Simulation summary

ωB97X-D3(BJ) gives the formation of Ta(CH2)(CH3)2Cl2 and NH3 from Ta(CH3)3Cl2 and NH2 via gas-phase abstraction a partial atomic charge (Hirshfeld) on Ta in product 1 of 0.65 e, a r(N–H) for the bond formed in the second product of 1.01 Å, a Mayer bond index for the N-H bond formed in the second product of 1.00 and a Hirshfeld atomic charge of N in the second reaction product of -0.33 e.